DFT results

r2SCAN+SOC gives a neutral Sb vacancy (VSb) (site 2 of 3) in GaBPSb [Cm] (24-atom host supercell) a density of states N(E) averaged over approximately EF ± 0.4 eV of 0.153 states/eV per atom.
HSE06 gives a substitutional Cu impurity at the Ag site (CuAg) in MgTiAuAg [F-43m] (1 of 8 replaced) a density of states N(E) averaged over approximately EF ± 0.4 eV of 0.460 states/eV per atom.
r2SCAN+SOC gives a neutral Mo-on-Nb antisite in Nb2W3Mo2 [R-3m] (28-atom cell) a density of states N(E) averaged over approximately EF ± 0.4 eV of 0.427 states/eV per atom.
SCAN+rVV10 predicts that Nb2C [Pnma] has a density of states N(E) averaged over approximately EF ± 0.4 eV of 0.374 states/eV per atom.
PBEsol predicts that a substitutional Pb impurity at the Ti site (PbTi) in Ti2AlN [P63/mmc] (1 of 16 replaced) has a density of states N(E) averaged over approximately EF ± 0.4 eV of 0.438 states/eV per atom.
r2SCAN-L predicts that enargite-type Cu3SbS4 has a density of states N(E) averaged over approximately EF ± 0.4 eV of 0.321 states/eV per atom.
PBEsol predicts that In substituting for Sn (5-fold site) in CaRhIrSn2 [P4/nmm] (12.5% In) has a density of states N(E) averaged over approximately EF ± 0.4 eV of 0.474 states/eV per atom.
LDA predicts that Mg2Pd3Sb [C2/m] has a density of states N(E) averaged over approximately EF ± 0.4 eV of 0.338 states/eV per atom.
PBEsol gives a substitutional N impurity at the As site (NAs) (6-fold site) in WAs2 [C2/m] (1 of 24 replaced) a density of states N(E) averaged over approximately EF ± 0.4 eV of 0.407 states/eV per atom.
WC predicts that neutral interstitial Cu (Cu_i) in Ti4CuGaN2 [P-6m2] (32-atom host supercell) has a density of states N(E) averaged over approximately EF ± 0.4 eV of 0.578 states/eV per atom.
rSCAN predicts that Ta2IrCo2 [P4/mbm] has a density of states N(E) averaged over approximately EF ± 0.4 eV of 0.825 states/eV per atom.
HSE06 predicts that a neutral Si vacancy in CaFe2SiP [I4mm] (25-atom cell) (remark: doubtful: the cells may be in different spin or electronic states, so their differences needn't come from the stated change) has a density of states N(E) averaged over approximately EF ± 0.4 eV of 0.218 states/eV per atom and a cell spin magnetic moment of 25.3 μ_B.
r2SCAN predicts that a neutral Y vacancy (VY) in YFe2GeP [I4mm] (25-atom host supercell) (remark: doubtful: the average over energy may be far from the value at the Fermi level itself, and can even change the other way) has a density of states N(E) averaged over approximately EF ± 0.4 eV of 0.702 states/eV per atom.
HSE06 gives Rh2AsSb [P21/c] a density of states N(E) averaged over approximately EF ± 0.4 eV of 0.319 states/eV per atom.
r2SCAN gives a substitutional Pt impurity at the Co site (PtCo) in ScNbCo4 [F-43m] (1 of 16 replaced) a density of states N(E) averaged over approximately EF ± 0.4 eV of 1.212 states/eV per atom.
PBEsol gives VWMo2Si8 [Cmm2] a density of states N(E) averaged over approximately EF ± 0.4 eV of 0.266 states/eV per atom, a Hill-averaged shear modulus GH of 167.1 GPa, a VRH Young's modulus of 397.8 GPa, a polycrystalline Poisson's ratio ν (Hill average) of 0.190, a longitudinal sound speed in the polycrystalline material of 7.974 km s⁻¹ and a vt (polycrystal) of 4.932 km s⁻¹.